DFT results

Zn3SSeTe [Imm2] / optB88-vdW / directionally averaged hole effective mass (harmonic mean): 0.247 m_e
CoFePt<sub>2</sub>Ni<sub>4</sub> [#47], +1.6% biaxial strain parallel to (001) / LDA / V/N: 11.6 A^3/atom